Simulation summary

Crystal; Case; Theory; Remark; Result
Si(111) with one H on each top Si atom; etch step (*Si)3SiF + HF(g) + H2O(g) → (*Si)2SiF2 + *SiH + H2O(g) (HF breaking the Si-Si back bond, with H2O as the proton's relay), periodic surface cell, 1.15 nm² in area; rev-vdW-DF2//r2SCAN+rVV10; "r2SCAN+rVV10 missed its lab check on barriers; a lower path may exist; other bonds change too"; "activation barrier relative to the adsorbed state 1.83 eV; transition-state energy relative to the separated reactants 1.07 eV; E_TS − E_products(ads) 1.76 eV"
methylated amorphous SiO2 with 2.8 Si-CH3/nm² and 1.4 OH/nm² (model of SiOCH); "reaction C6H15OSi* + H* → C6H16OSi at a full inhibitor layer of (tert-butyl)(dimethylamino)dimethylsilane (bound by SiMe2(tBu)(NMe2) + H* → SiC6H15* + C2H7N; 0.7 per nm²), 1.45 nm² of surface per supercell"; ωB97M-V//r2SCAN+rVV10; "r2SCAN+rVV10 missed its lab check on layers' densities and losses; from a constrained structure, not a true saddle; one patch of a glass that a learned potential made; the products lie above the transition state; the saddle may be that of another motion; the slab may have a lower form"; energy barrier 5.70 eV